Calculated properties

ZnAg6Cl8 (Fm-3m) was studied in GFN1-xTB (tight binding), where its shear modulus (VRH average) equals 12.64 GPa, its polycrystalline Young's modulus (Hill) equals 35.23 GPa, its C11 equals 88.41 GPa, its C12 equals 38.72 GPa and its C44 equals 7.75 GPa.